tetragonal FeIrSi2Y (I-4m2, #119), manganese at the iron position (Mn_Fe), 1 in 5; r2SCAN meta-GGA; lattice parameter a 4.008 Å; lattice constant c 9.826 Å; mean dopant-site bond length (CN = 4) 2.472 Å; ΔV/V (per-atom volumes) 0.848 %
rhombohedral HfNb2Ta2 (11-20) surface (R-3m, #166), 11.7 Å film; r2SCAN meta-GGA; WF 4.6 eV